Computed values

AlCoTi (I4mm), (100) surface plane, 4.2 Å film
functional: r2SCAN
density of electronic states g(E) within roughly 0.2 eV on either side of the Fermi level: 0.582 states/eV per atom
spin polarisation near the Fermi level: -3.02 %
largest single-site spin moment (m_max): 1.488 μB

Nb6WPt (I4/mmm)
functional: SOGGA
density of electronic states g(E) within roughly 0.2 eV on either side of the Fermi level: 0.752 states/eV per atom

Y2Zn2Al, (100) film, about 10 Å thick (on the ordered crystal's own axes)
functional: PBEsol
density of electronic states g(E) within roughly 0.2 eV on either side of the Fermi level: 0.935 states/eV per atom

Nb2Ta2Hf (R-3m)
functional: WC
density of electronic states g(E) within roughly 0.2 eV on either side of the Fermi level: 1.391 states/eV per atom